Calculated properties

compound & case & functional & remark & result \\
\hline
sapphire (alumina) & magnesium–carbon defect pair (Mg_Al–C_Al), charge -1, spin 1/2, about C1 symmetry, nucleus: Al with 6 O at 1.82 to 2.12 Å, 3.18 Å from the atom with the most spin & r2SCAN on HSE06 geometries & the isotropic part lacks core polarization & isotropic ²⁷Al HFCC 23.0 MHz; ²⁷Al anisotropic hyperfine constant b (A∥ = a + 2b) 1.95 MHz \\
polar Pca2₁ ZrO2 with cation-site fractions of 3.12% Ge and 3.12% Ce & stress-free, one quasi-random Zr30GeCeO64 cell, single domain, axis 1 the long one and 3 along the polarization as counted from fluorite & HSE06 & not checked against measurements & piezoelectric coefficient e33 -1.51 C m⁻²; piezoelectric coefficient e31 -2.18 C m⁻²; piezoelectric coefficient e32 -1.82 C m⁻²; piezoelectric coefficient e15 -0.35 C m⁻²; piezoelectric coefficient e24 0.79 C m⁻² \\